DFT results

We ran r²SCAN on monoclinic BaCaFeN2 (C2/m) and found that its largest phonon frequency in the Brillouin zone is 663 1/cm, its highest longitudinal-optic mode frequency at the Brillouin zone centre is 663 1/cm, its ⟨ωph⟩ is 270 1/cm, its Debye characteristic temperature from the first moment of the phonon spectrum is 519 K, its width of the widest forbidden frequency range between phonon bands is 87 1/cm and its zero-point energy (ZPE) is 50.3 meV atom⁻¹. When tetragonal Ti2Bi (I4/mmm) is calculated with r²SCAN, the largest phonon frequency in the Brillouin zone is 269 1/cm, the ⟨ωph⟩ is 153 1/cm, the Debye characteristic temperature from the first moment of the phonon spectrum is 294 K, the width of the widest forbidden frequency range between phonon bands is 0 1/cm, the zero-point energy (ZPE) is 28.5 meV atom⁻¹ and the constant-volume specific heat (Cv, 298 K) is 0.233 kJ/(kg K). When orthorhombic Cd2OSe (Pnma) is calculated with r²SCAN (remark: may be too low, without LO-TO splitting), the largest phonon frequency in the Brillouin zone is 494 1/cm. When orthorhombic Mg2AsN3 (Cmc21) is calculated with r²SCAN, the largest phonon frequency in the Brillouin zone is 915 1/cm, the highest longitudinal-optic mode frequency at the Brillouin zone centre is 915 1/cm, the ⟨ωph⟩ is 441 1/cm, the Debye characteristic temperature from the first moment of the phonon spectrum is 846 K, the width of the widest forbidden frequency range between phonon bands is 47 1/cm and the zero-point energy (ZPE) is 82.0 meV atom⁻¹.